tetragonal HfY₂Mg₃ [P4/mmm] by PBEsol → bulk modulus B0 51 GPa
rhombohedral ordered HgS₀.₆Te₀.₄ [R3m] by PBEsol → bulk modulus B0 50 GPa
tetragonal CuZrBa [P4/nmm] by MACE-MPA-0 (machine-learned potential) (remark: doubtful: it relaxed to a cell whose proportions differ from the given one's by over 8%) → bulk modulus B0 35 GPa
orthorhombic AlCuTi [Immm] by PET-OMAD-S (machine-learned potential) → bulk modulus B0 118 GPa
TaMnFeSn [F-43m] by optPBE-vdW → bulk modulus B0 204 GPa
orthorhombic MoVTi₂N₂ [Imm2] by PBEsol → bulk modulus B0 213 GPa
TaVB4 [P6/mmm] by PBEsol → bulk modulus B0 307 GPa
orthorhombic ordered Zr₂Se₀.₂₅S₀.₇₅ [Imm2] by PET-MAD-S 1.6 (machine-learned potential) → bulk modulus B0 109 GPa
orthorhombic BiNbTa₄ [Amm2] by SevenNet-l3i5 (machine-learned potential) (remark: doubtful: it relaxed to a cell whose proportions differ from the given one's by over 8%) → bulk modulus B0 169 GPa
rhombohedral Al₂In₂Sc₃N₇ [R3̄m] by PBEsol → bulk modulus B0 213 GPa
hexagonal LiAgNaSb [P6₃mc] by vdW-DF-cx → bulk modulus B0 36 GPa
cubic ordered HgTe₀.₂₅Se₀.₇₅ [P4̄3m] by PBEsol → bulk modulus B0 49 GPa
trigonal Al₃CuAg₂ [P3m1] by PBEsol → bulk modulus B0 109 GPa
rhombohedral ordered Cu₃Se₀.₅S₁.₅ [R3] by MACE-MPA-0 (machine-learned potential) → bulk modulus B0 59 GPa
hexagonal Ni₂ScSi [P6₃/mmc] by PBEsol → bulk modulus B0 152 GPa
tetragonal MgCu₂GeTe₄ [I4̄2m] by PBEsol → bulk modulus B0 52 GPa